First-principles data

optPBE-vdW predicts that a (11-20) slab of YScCu2O4 (P-3m1) (d_slab = 6.7 Å) (remark: doubtful: it includes the strain energy of another functional's geometry) has a surface energy of 1.03 J/m2.

PBEsol gives a (001) slab of IrPTe (P2_13) (d_slab = 15.1 Å) a surface energy of 1.32 J/m2.

r2SCAN+D3(BJ)-ATM+SOC gives a (110) slab of MnP-type zirconium monotelluride (d_slab = 8.3 Å) (remark: doubtful: it includes the strain energy of another functional's geometry) a surface energy of 1.34 J/m2.

r²SCAN predicts that a (010) slab of SrMg3SnN4 (Cm) (d_slab = 5.2 Å) has a surface energy of 1.71 J/m2.